Calculated properties

Formula, Case, Theory, Remark, Total electron impact ionisation cross-section at 50 eV [Å²], Total electron impact ionisation cross-section at 70 eV [Å²], Total electron impact ionisation cross-section at 100 eV [Å²], Total electron impact ionisation cross-section at 200 eV [Å²], Total electron impact ionisation cross-section at 500 eV [Å²], Total electron impact ionisation cross-section at 1000 eV [Å²]
gaseous GaMe(iPr), name: isopropyl(methyl)gallium, binary-encounter-Bethe (BEB) theory on G0W0 levels//ωB97X-D3(BJ), not checked against measurements, 15.4, 16.0, 15.4, 12.2, 7.33, 4.53